Simulation summary

| crystal | space group | case | theory | remark | largest spin moment on one atom [μB] |
|---|---|---|---|---|---|
| PbCoS2 | P4/nmm | spins alternating (110) planes | PBEsol | doubtful | 0.000 |
| W3VS6Se2 | P3m1 | pressure: 2 GPa | HSE03 | - | 0.975 |
| Pb3NiO4 | R-3c | - | r²SCAN | - | 1.386 |
| FePd3B4 | Pmm2 | moments aligned ↑↑↓ | AM05 | - | 1.201 |